| crystal | case | functional | remark | activation barrier relative to the adsorbed reactants [eV] | saddle-point energy relative to the separated-reactant asymptote [eV] | effective activation energy E_a,eff (greatest rise from any state to any later state) [eV] |
|---|---|---|---|---|---|---|
| amorphous SiO2 surface with 1.4 free OH/nm² | etch step (*O)2SiF2 + HF(g) → (*O)SiF3 + *OH (HF breaking the Si-O back bond; once the site has reacted with 1 HF), reacting Si: initial d(Si-F) = 1.58, 1.58 Å, d(Si-O) = 1.59, 1.61 Å, 1.59 Å bond broken, 1.45 nm² supercell | rev-vdW-DF2//r²SCAN+rVV10 | r2SCAN+rVV10 missed its lab check on barriers; one patch of a glass that a learned potential made; one site of one small amorphous model; the surface is metastable, as it has a lower form | 0.95 | 0.48 | 0.95 |